Calculated properties

Compound, Functional, Remark, Activation energy for diffusion along [11-4] (including any defect formation energy) [eV], Change in diffusion activation energy from bulk to boundary (direction of lowest activation energy) [eV], "Qgb − Qv + E_seg (minimum over directions, E_seg < 0 for segregation) [eV]"
"GB diffusion of In in fcc Cu, Σ9 (221)[1-10] symmetric tilt boundary", RPBE, the same calculation in r2SCAN missed its lab check; may depend on the cell's width, 1.11, -0.71, -1.12